α-cristobalite SiO2(101) with single silanols (one OH per surface Si) at 4.9 per nm², reaction O-AlEt2* + H2O → O-AlEt(OH)* + C2H6 (co-reactant's ligand exchange; following O-H* + AlEt3 → O-AlEt2* + C2H6; the grafted Al is bonded to one O and one OH of the surface), lateral cell area of 1.63 nm²; transition-state theory on RPBE//r2SCAN+rVV10 (remark: r2SCAN+rVV10 missed its lab check on barriers); log10[k(400 °C)/s⁻¹], starting from the adsorbed state: 7.8
scission of surface-bound SiHN(CH3)2 into surface-bound N(CH3)2 and SiH on the Ni/Si termination of NiSi(111); harmonic transition-state theory on RPBE//rev-vdW-DF2; base-10 logarithm of the forward reaction rate constant in s⁻¹ at 200 °C: 13.0; base-10 logarithm of the forward reaction rate constant in s⁻¹ at 300 °C: 13.1; base-10 logarithm of the forward reaction rate constant in s⁻¹ at 400 °C: 13.1; log10 k_b (s⁻¹ per site, unit coverages) at 300 °C: 5.4
EI fragmentation of gaseous B(CF3) to B⁺ (B(CF3) + e⁻ → B⁺ + CF3 + 2e⁻); ωB97M-V//ωB97X-D3(BJ) (remark: not checked against measurements); thermodynamic threshold energy at 0 K: 11.70 eV
orthorhombic Li4Ba3Sb4 (Immm), r2SCAN-optimized geometry with lattice parameters a < b < c; LAK (remark: without dispersion, so weakly bound layers or chains may lie too far apart; its Fermi surface is small, so slight doping could change this greatly; it has a gap, or nearly one, in some functional, so may be no metal); specific Sharvin conductance, (111) plane: 0.00765 ×10¹⁵ S/m²
monoclinic ZrO2 (P21/c), Re on Zr's site, net spin 1 μB at charge -4 and 0 μB at charge -5; r²SCAN (remark: one charge is never the lowest (negative U); the host also self-traps holes; such energies were too low in their lab check); photon energy of vertical emission on hole capture at charge -5, if radiative: 3.38 eV
cubic Rh (Fm-3m), freestanding [111]-oriented nanowire, 0.56 nm in diameter,, 12 atoms in one repeat length; r²SCAN; N_broken/N_bulk for bonds no longer than 3.23 Å in the ideal cut: 46 %; undercoordinated atom fraction (as cut, before relaxation): 100 %
InGaZnO4 (amorphous, bare surface), C atom (bonded to 3 H and C; 0.6 Å above the adsorbate-free surface's top heavy atom; one of 2 alike) of intact adsorbed AlEt3, adsorption density 0.86 nm⁻²; HSE06 ΔSCF on r2SCAN+rVV10 geometries (remark: not checked against measurements; one small patch, and a learned potential made the glass; at best metastable, as a reacted form is lower); E_B(C 1s) − E_B(C 1s of C bonded to 3 H and C in gaseous AlEt3): -0.59 eV
monoclinic HfO2 (P21/c), Ba on Hf's site next to C on O's site, charge +2, at a 3-fold site of O, C1 symmetry, local vibrational mode: the highest of 3, mainly a stretch of O-C; r²SCAN (remark: its lab check passed, but had no case like this; the structure may be metastable in r2SCAN); harmonic isotopic shift Δν relative to ¹²C on ¹³C labeling of the defect's C atom: -31.4 cm-1; ¹⁶O → ¹⁸O isotope shift of the harmonic frequency for an O atom 1.29 Å from the defect C atom: -26.0 cm-1
near-interface oxygen vacancy in a-HfO2/a-Al2O3, 1.9 Å into the amorphous HfO2 from interface 1, total charge 0, reaction: the O vacancy + H2 → 2 H on its cations; r2SCAN + transition-state theory with a kT/h prefactor (remark: one path at one site in one model; not checked against measurements); common logarithm of the zero-point-corrected back-reaction rate in s⁻¹ at 125 °C: -4.7; common logarithm of the zero-point-corrected back-reaction rate in s⁻¹ at 400 °C: 2.8
gas-phase reaction Fe(chd)(CO)3 → Fe(chd)(CO)2 + CO, chd: 1,3-cyclohexadiene; r2SCAN-D4//PBE0-D3(BJ) (remark: this method missed its lab check; a ground state's spin is unsure); bond-breaking enthalpy at 298 K: 216.0 kJ mol⁻¹
a-TiO2 slab with 4.1 surface OH per nm², reaction butanal → C4H7O* + H* (as an enolate), slab cell with a surface area of 1.46 nm²; ωB97M-V//r2SCAN+rVV10 (remark: not checked against measurements; one patch of a glass that a learned potential made); ΔE_rxn (separated reactants → adsorbed products, surface annealed): -0.54 eV
gaseous IrHF⁻, triplet, anion of: fluorohydridoiridium; PBE0-D3(BJ)//ωB97X-D3(BJ) (remark: the singlet is spin-contaminated, so the true gap is probably about twice this); triplet-to-singlet electronic energy change: 0.43 eV
4L-WSe2 with an AbA–BcB–CaC–AbA stacking sequence, bottom-up stacking notation, uppercase anions, clamped-ion calculation with symmetric dual-gate doping and 300 K carriers, vacuum potentials extrapolated to the plane halfway between the outermost atoms and taken as top minus bottom; DFT-LDA (remark: the same calculation in r2SCAN+rVV10 missed its lab check); ΔV at n_h = 3×10¹³ cm⁻²: -75.6 mV; ΔV at n_h = 1×10¹³ cm⁻²: -142.9 mV; ΔV at n_h = 0.3×10¹³ cm⁻²: -180.0 mV; electrostatic potential step without doping: -198.4 mV; electrostatic potential step Δφ at a 2D electron density of 0.3×10¹³ cm⁻²: -178.5 mV; electrostatic potential step Δφ at a 2D electron density of 1×10¹³ cm⁻²: -138.0 mV
gas-phase dissociation AlMe2(StBu) → AlMe(StBu) + CH3; r2SCAN-D4//ωB97X-D3(BJ) (remark: not checked against measurements); bond cleavage energy at 0 K: 3.18 eV
D022 VNi3 (I4/mmm), (001)-oriented single crystal, current direction [100], completely diffuse boundary scattering at the surfaces; r2SCAN + a Boltzmann size-effect model (remark: not checked against measurements; its bulk resistivity comes from a calculation that missed its lab check); ρ(295 K) of a square wire, w = h = 5 nm: 33.6 μΩ·cm; ρ(295 K) of a square wire, w = h = 10 nm: 24.2 μΩ·cm; ρ(295 K) of a square wire, w = h = 20 nm: 19.0 μΩ·cm
amorphous In-Ga-Zn-O (In:Ga:Zn = 2:1:3), O atom (bonded to 3 In and 1 Ga; 3.98 Å from the defect) at an O vacancy (charge 0; the missing O was bonded to 2 In and 1 Zn; nearest metals Zn at 1.7 Å, In at 1.9 Å, In at 2.1 Å, In at 3.3 Å and Zn at 3.5 Å); r²SCAN (remark: not checked against measurements; a learned potential made the glass; it may ionize in a larger cell; with the core hole its sign may differ); initial-state O 1s core-level binding energy shift relative to the O average in the defect-free film: -0.13 eV; initial-state O 1s core-level shift (CLS) from the same atom's binding energy in the pristine structure: 0.10 eV
clean Ru(0001) surface, reaction C4H10O3P* + H2 → BuPO3H2 + H* at a full inhibitor layer of butylphosphonic acid (bound by BuPO3H2 → PC4H10O3* + ½ H2; 5.7 per nm²), slab cell with a surface area of 1.57 nm²; r2SCAN+rVV10 (remark: this method missed its lab check on layers' densities and losses; other bonds change too); energy of the separated products relative to the separated reactants: 1.53 eV; ΔE_des (gaseous product): 1.06 eV
H-covered Si(001)-2×1, strained by +1.5% in its plane, reaction Ge (second layer) + Si (top layer) → Ge (top layer) + Si (second layer) (direct exchange between the top two layers; the two bonded atoms swap places directly, with no adatom or vacancy to help), lateral cell area of 2.44 nm²; r2SCAN+rVV10 (remark: not checked against measurements; a bare dimer is flat rather than buckled in some state; on this stretched face a flat dimer may be lower); reaction energy ΔE: 0.12 eV
gas-phase dissociative ionization e⁻ + nPrNH2 → CH3CH2CHNH2⁺ + H + 2 e⁻, parent molecule: propylamine; B2GP-PLYP-D3(BJ)//ωB97X-D3(BJ) (remark: this method's mean absolute error is over its lab check's limit); thermodynamic threshold energy at 0 K: 9.30 eV
Mo(PF2)2(PF3) adsorbed on Mo(110); rev-vdW-DF2 (remark: a ligand is bound by another atom than usual; some starts fell apart, so it may be short-lived); shortest Mo-Mo bond length at the adsorbate/surface interface: 2.47 Å; smallest bond length between P of the adsorbate and Mo of the surface: 2.32 Å; d_max(F-P) within the adsorbate: 1.74 Å; d_max(Mo-F) within the adsorbate: 2.39 Å; d_max(Mo-P) within the adsorbate: 2.83 Å
nitrogen incorporated in place of oxygen in an amorphous oxide of In, Ga and Zn in the atomic ratio 1:2:1, oxygen position formerly bound to zinc at 1.93, 1.94 and 2.01 Å and gallium at 2.02 Å, Fermi level at the bottom of the conduction band, relative to half a molecule each of N2 and O2; HSE (remark: a learned potential made the glass; not checked against measurements, and a related check on crystals missed; a single hole may be bound too weakly; one site in one model); formation energy in charge state 0: 4.98 eV
CoCp2 adsorbed on bare AlN(10-10), non-dissociative adsorption, θ = 1.08 nm⁻²; RPBE-D3//r2SCAN+rVV10 (remark: not checked against measurements; partly dissociated, with a bond stretched by over 18%; a dense layer's value rather than a lone molecule's; at best metastable, as a reacted form is lower in r2SCAN+rVV10); ΔE_ads (negative means binding): -1.35 eV
gaseous VBr4; PBE0-D3(BJ); V-L bond length (L bound through Br): 2.273 Å; intrinsic atomic orbital charge on the central V: 1.04 e; q(V) of the central atom from Bader analysis: 1.70 e
clean TiN(100), butyltrihydroxysilane adsorbed, slab cell with a surface area of 1.16 nm²; r2SCAN+rVV10; dipole moment change per cell upon adsorption (positive end outward = positive): 0.02 e Å; ΔΦ: -0.07 eV; shift in the adsorption energy due to zero-point vibrations: 0.11 eV; adsorption entropy from harmonic vibrational frequencies at 250 °C and 1 bar: -257 J/(mol K)
orthorhombic Rh2Si (Pnma), random distribution of Si on the Rh sublattice, 6.2 defects per 100 lattice sites, i.e. 9% of the Rh sublattice; GGA-PBEsol (remark: the perfect host distorts too); r.m.s. atomic displacement √⟨u²⟩ relative to the lattice sites: 0.23 Å; largest principal strain against the perfect crystal at equal volume (in any cell, uncertain by up to 2 points): 2.5 %
β-ZrF4(100) surface, reaction Zr* + PMe3(g) → Zr(PMe3)* at a top Zr atom (originally bonded to 6 F), A = 1.54 nm² per surface cell; ωB97M-V//r2SCAN+rVV10 (remark: not checked against measurements); ligand-uptake reaction energy: -1.60 eV
Si (Fd-3m), Sb on Si's site at the intrinsic stacking fault on (111), charge 0, with its carrier, as in a heavily doped crystal, relative to its site in the bulk; PBEsol on rescaled r2SCAN geometries (VASP) (remark: not checked against measurements; may be wrong, to judge by measurements); E_seg (hexagonal stacking, 0.4 Å from the fault midplane): -0.061 eV; E_seg (hexagonal stacking, 2.8 Å from the fault midplane): -0.033 eV
4H-SiC(0001), with one OH on each top Si atom, ordered monolayer of the aminosilane C22H49NSi (O-H* + R-SiMe2(NMe2) → O-SiMe2R* + HNMe2, R = octadecyl), 1-molecule cell, 3.05 molecules/nm²; optB88-vdW on rev-vdW-DF2 geometries (remark: not checked against measurements; on the hexagonally stacked one of this polytype's two terraces); energy of reaction per attached molecule starting from the unfunctionalised substrate and the gas (negative if downhill): -2.07 eV
t-phase Hf0.5Zr0.5O2 (P42/nmc) with 9.38% Ba (cation-site basis) and 4.69% compensating O vacancies (O-site basis), zero pressure, one Zr15Hf14Ba3O61 SQS; r2SCAN+rVV10 (remark: the tetragonal cell is distorted, and is tetragonal only on average); ⟨Z*⟩ of Ba: 2.84 e; ⟨Z*⟩ of Hf: 5.22 e; ⟨Z*⟩ of Zr: 5.35 e; ⟨Z*⟩ of O: -2.65 e
amorphous ternary oxide containing gallium and zinc in a mole ratio of 1 to 1, Zn atom (bonded to 4 O; 3.50 Å from the defect) at an O vacancy holding one H (charge +1; as H on metal; the missing O was bonded to 3 Ga; nearest metals Ga at 1.7 Å, Ga at 2.0 Å, Ga at 2.7 Å, Zn at 3.2 Å and Zn at 3.2 Å); LAK on r2SCAN geometries (remark: such values missed their lab check; a learned potential made the glass); zinc-67 quadrupolar coupling C_Q: 16.3 MHz
tetragonal Al3Nb (I4/mmm), substitutional W impurity at the Al site, D0_22-ordered, aluminum site at Wyckoff 2b; RPBE + defect scattering theory (remark: not checked against measurements; only the initial slope, as a whole at.% may add far less; spin-orbit coupling would change it; it's magnetic in only some functionals; may not be converged with the cell's size); Δρ_0,avg/c in the dilute limit: 328 μΩ cm per at.%
regular network Zn-O bond near the interface of a-In3GaZn2O8 with an a-HfO2 overlayer, 0.9 Å into the amorphous HfO2 from interface 1, total charge 0, reaction: among the atoms of Zn-O + HF, a step that breaks O-H and Hf-O and forms Zn-O, O-Hf and O-H; r2SCAN+rVV10 + transition-state theory with a kT/h prefactor (remark: one path at one site in one model; a more direct path may be much lower; more than one step, with one saddle converged; not checked against measurements); lg(k_f/s⁻¹), ZPE-corrected, at 125 °C: -0.7; lg(k_f/s⁻¹), ZPE-corrected, at 400 °C: 5.1; common logarithm of the zero-point-corrected back-reaction rate in s⁻¹ at 125 °C: -7.7; common logarithm of the zero-point-corrected back-reaction rate in s⁻¹ at 400 °C: 0.9